Formula & Case & Functional & Remark & Result \\
\hline
a-InZnO (In:Zn = 1:5) & O atom (bonded to 1 In and 3 Zn; 2.59 Å from the defect) at interstitial H (charge -1; as H on metal; nearest metals Zn at 1.7 Å, In at 1.9 Å, In at 2.8 Å, Zn at 2.8 Å and Zn at 2.9 Å) & r2SCAN meta-GGA & not checked against measurements; a learned potential made the glass; usually not the lowest form at this charge; without the cell's charged background, about 0.2 eV higher per unit of positive charge; with the core hole its sign may differ & O 1s BE shift (initial state only) vs. mean O BE of the defect-free film -0.64 eV; O 1s binding energy shift without final-state effects, relative to the same atom in the absence of the defect 0.01 eV \\
a-InGaO (In:Ga = 1:5) & O atom (bonded to 1 In and 2 Ga; 2.40 Å from the defect) at an O vacancy holding one H (charge +1; as H on metal; the missing O was bonded to 3 Ga; nearest metals Ga at 1.9 Å, Ga at 2.1 Å, Ga at 2.4 Å, Ga at 3.4 Å and Ga at 3.6 Å) & r2SCAN meta-GGA & not checked against measurements; a learned potential made the glass; includes a lasting rearrangement of the glass; without the cell's charged background, about 0.2 eV higher per unit of positive charge; with the core hole its sign may differ & O 1s BE shift (initial state only) vs. mean O BE of the defect-free film 0.27 eV; O 1s binding energy shift without final-state effects, relative to the same atom in the absence of the defect 0.55 eV \\
a-GaZnO (Ga:Zn = 2:1) & O atom (neighbours Ga at 1.86 Å (which has 5 O), Ga at 1.87 Å (5 O), Zn at 1.93 Å (4 O); 3.87 Å from the defect) at an O vacancy holding one H (charge +1; as H on metal; the missing O was bonded to 3 Ga; nearest metals Ga at 1.6 Å, Ga at 2.2 Å, Ga at 2.7 Å, Zn at 3.2 Å and Ga at 3.5 Å) & r2SCAN meta-GGA & not checked against measurements; a learned potential made the glass; without the cell's charged background, about 0.2 eV higher per unit of positive charge; with the core hole its sign may differ & O 1s BE shift (initial state only) vs. mean O BE of the defect-free film -0.17 eV; O 1s binding energy shift without final-state effects, relative to the same atom in the absence of the defect -0.44 eV \\
amorphous In-Ga-Zn oxide (In:Ga:Zn = 10:1:1) & O atom (bonded to 4 In; 3.59 Å from the defect) at an O vacancy (charge +2; the missing O was bonded to 4 In; nearest metals In at 2.1 Å, In at 2.2 Å, In at 2.5 Å, In at 2.6 Å and Zn at 3.4 Å) & r2SCAN meta-GGA & not checked against measurements; a learned potential made the glass; without the cell's charged background, about 0.2 eV higher per unit of positive charge; with the core hole its sign may differ & O 1s BE shift (initial state only) vs. mean O BE of the defect-free film 0.25 eV; O 1s binding energy shift without final-state effects, relative to the same atom in the absence of the defect 0.51 eV \\
a-GaZnO (Ga:Zn = 1:2) & O atom (neighbours Ga at 1.80 Å (which has 4 O), Ga at 1.89 Å (4 O), Zn at 1.98 Å (4 O)), defect-free quenched configuration #3 & r2SCAN meta-GGA & not checked against measurements; a learned potential made the glass & O 1s BE shift (initial state only) vs. mean O BE of the defect-free film -0.08 eV \\
a-In–Ga–Zn–O with cation ratio In:Ga:Zn = 3:2:1 & O atom (bonded to 1 In, 2 Ga and 1 Zn; 2.84 Å from the defect) at an O vacancy holding two H (charge 0; as two H on metals; the missing O was bonded to 1 In and 2 Ga; nearest metals Ga at 2.1 Å, In at 2.1 Å, Ga at 2.4 Å, Ga at 3.2 Å and In at 3.7 Å) & r2SCAN meta-GGA & not checked against measurements; a learned potential made the glass; with the core hole its sign may differ & O 1s BE shift (initial state only) vs. mean O BE of the defect-free film 0.71 eV; O 1s binding energy shift without final-state effects, relative to the same atom in the absence of the defect 0.07 eV \\
amorphous InGaZnO4 generated with a cooling rate of 3 K/ps & O atom (bonded to 1 In and 2 Ga; to 2 In and 1 Ga without the defect; 2.87 Å from the defect) at an O vacancy holding two H (charge +2; as one H on metal and a hydroxyl; the missing O was bonded to 2 In and 2 Zn; nearest metals In at 2.1 Å, In at 2.1 Å, Zn at 2.2 Å, Zn at 2.5 Å and Ga at 3.4 Å) & r2SCAN meta-GGA & not checked against measurements; a learned potential made the glass; without the cell's charged background, about 0.2 eV higher per unit of positive charge; with the core hole its sign may differ & O 1s BE shift (initial state only) vs. mean O BE of the defect-free film 0.01 eV; O 1s binding energy shift without final-state effects, relative to the same atom in the absence of the defect -0.01 eV \\
a-GaZnO (Ga:Zn = 1:1) & O atom (bonded to 2 Ga and 1 Zn; 3.58 Å from the defect) at an O vacancy with one H 2.4 Å away (charge -1; as H on metal; the missing O was bonded to 1 Ga and 2 Zn; the metals nearest to the vacant site are Ga at 1.4 Å, Zn at 1.6 Å, Zn at 1.7 Å, Ga at 3.3 Å and Ga at 3.4 Å) & r2SCAN meta-GGA & not checked against measurements; a learned potential made the glass; metals trap two of the electrons; without the cell's charged background, about 0.2 eV higher per unit of positive charge; with the core hole its sign may differ & O 1s BE shift (initial state only) vs. mean O BE of the defect-free film -0.23 eV; O 1s binding energy shift without final-state effects, relative to the same atom in the absence of the defect -0.13 eV \\
amorphous In-Ga-Zn oxide (In:Ga:Zn = 2:3:1) & O atom (bonded to 2 In and 1 Zn; 3.65 Å from the defect) at interstitial H (charge -1; as H on metal; nearest metals In at 1.9 Å, In at 2.0 Å, Ga at 2.7 Å, In at 3.1 Å and Zn at 3.2 Å) & r2SCAN meta-GGA & not checked against measurements; a learned potential made the glass; usually not the lowest form at this charge; includes a lasting rearrangement of the glass; without the cell's charged background, about 0.2 eV higher per unit of positive charge; with the core hole its sign may differ & O 1s BE shift (initial state only) vs. mean O BE of the defect-free film -0.06 eV; O 1s binding energy shift without final-state effects, relative to the same atom in the absence of the defect 0.07 eV \\
a-In–Ga–Zn–O with cation ratio In:Ga:Zn = 1:1:2 & O atom (bonded to 1 In, 1 Ga and 2 Zn; 3.86 Å from the defect) at interstitial H (charge -1; as a hydroxyl; nearest metals Ga at 2.3 Å, Ga at 2.4 Å, In at 2.8 Å, In at 2.8 Å and Zn at 2.9 Å) & r2SCAN meta-GGA & not checked against measurements; a learned potential made the glass; it may ionize in a larger cell; metals trap two of the electrons, and in HSE06 such forms are almost never as stable as charge +1; includes a lasting rearrangement of the glass; without the cell's charged background, about 0.2 eV higher per unit of positive charge; with the core hole its sign may differ & O 1s BE shift (initial state only) vs. mean O BE of the defect-free film 0.19 eV; O 1s binding energy shift without final-state effects, relative to the same atom in the absence of the defect -0.14 eV \\
a-InZnO (In:Zn = 2:1) & O atom (bonded to 3 In; 2.93 Å from the defect) at an O vacancy (charge 0; the missing O was bonded to 3 In; nearest metals In at 1.6 Å, In at 2.0 Å, In at 2.4 Å, Zn at 3.1 Å and In at 3.5 Å) & r2SCAN meta-GGA & not checked against measurements; a learned potential made the glass; with the core hole its sign may differ & O 1s BE shift (initial state only) vs. mean O BE of the defect-free film 0.32 eV; O 1s binding energy shift without final-state effects, relative to the same atom in the absence of the defect 0.21 eV \\
a-In–Ga–Zn–O with cation ratio In:Ga:Zn = 3:1:1 & O atom (neighbours Ga at 1.85 Å (which has 4 O), Ga at 1.88 Å (5 O), Ga at 1.99 Å (5 O)), defect-free quenched configuration #7 & r2SCAN meta-GGA & not checked against measurements; a learned potential made the glass & O 1s BE shift (initial state only) vs. mean O BE of the defect-free film 0.02 eV \\
a-InGaO (In:Ga = 2:1) & interstitial H (charge -1; with two electrons trapped on metals) & r2SCAN meta-GGA & not checked against measurements; a learned potential made the glass; without the cell's charged background, about 0.2 eV higher per unit of positive charge; with the core hole its sign may differ; most sites may ionize in a larger cell; some sites aren't minima in HSE06; some sites include a lasting rearrangement of the glass; most sites are probably less stable than at charge +1 & ΔBE(O 1s) (initial state, with defect minus without for the same atoms, mean over non-OH O at r ≤ 4 Å from the defect, 33-site average) -0.05 eV; initial-state O 1s binding energy shift (averaged over non-hydroxyl O within 4 Å of the defect, relative to the same atoms in the defect-free structure, minimum of 33 sites) -0.38 eV; initial-state O 1s binding energy shift (averaged over non-hydroxyl O within 4 Å of the defect, relative to the same atoms in the defect-free structure, maximum of 33 sites) 0.17 eV \\
a-In–Ga–Zn–O with cation ratio In:Ga:Zn = 4:1:1 & O atom (bonded to 1 In, 1 Ga and 1 Zn; to 2 In, 1 Ga and 1 Zn without the defect; 2.61 Å from the defect) at an O vacancy (charge +2; the missing O was bonded to 4 In; nearest metals In at 2.2 Å, In at 2.4 Å, In at 2.5 Å, In at 2.7 Å and In at 3.6 Å) & r2SCAN meta-GGA & not checked against measurements; a learned potential made the glass; without the cell's charged background, about 0.2 eV higher per unit of positive charge; with the core hole its sign may differ & O 1s BE shift (initial state only) vs. mean O BE of the defect-free film 0.68 eV; O 1s binding energy shift without final-state effects, relative to the same atom in the absence of the defect -0.12 eV \\
a-InZnO (In:Zn = 5:1) & O atom (bonded to 3 In and 1 Zn; 3.48 Å from the defect) at interstitial H (charge +1; as a hydroxyl; nearest metals Zn at 2.5 Å, In at 2.6 Å, In at 2.6 Å, In at 3.0 Å and Zn at 3.2 Å) & r2SCAN meta-GGA & not checked against measurements; a learned potential made the glass; without the cell's charged background, about 0.2 eV higher per unit of positive charge; with the core hole its sign may differ & O 1s BE shift (initial state only) vs. mean O BE of the defect-free film 0.03 eV; O 1s binding energy shift without final-state effects, relative to the same atom in the absence of the defect 0.02 eV \\
amorphous Ga-Zn oxide (Ga:Zn = 5:1) & O atom (bonded to 3 Ga; 2.85 Å from the defect) at an O vacancy (charge 0; the missing O was bonded to 3 Ga; nearest metals Ga at 1.5 Å, Ga at 1.7 Å, Ga at 2.9 Å, Ga at 3.0 Å and Zn at 3.5 Å) & r2SCAN meta-GGA & not checked against measurements; a learned potential made the glass; with the core hole its sign may differ & O 1s BE shift (initial state only) vs. mean O BE of the defect-free film -0.46 eV; O 1s binding energy shift without final-state effects, relative to the same atom in the absence of the defect -0.12 eV \\